Computed values

formula & symmetry & system & method & result \\
\hline
alpha-Ti$_3$AlC$_2$ & - & - & TM & mean density of states in a window of roughly ±0.4 eV centred on E$_F$ 0.315 states/eV per atom \\
In2AlAs3 & Cmcm & on the lattice of In2AlSb3 & LDA+SOC & mean density of states in a window of roughly ±0.4 eV centred on E$_F$ 0.529 states/eV per atom \\
FeBiO4 & I41/a & at 3 GPa & DFT-LDA & mean density of states in a window of roughly ±0.4 eV centred on E$_F$ 0.317 states/eV per atom; spin polarisation of the electronic states near the Fermi level 73.75 %; largest local magnetic moment (spin contribution) 2.596 μ_B \\
tetragonal HfGeSe$_4$ & I4$_1$/a, tetragonal & - & vdW-DF-C09 & mean density of states in a window of roughly ±0.4 eV centred on E$_F$ 0.292 states/eV per atom \\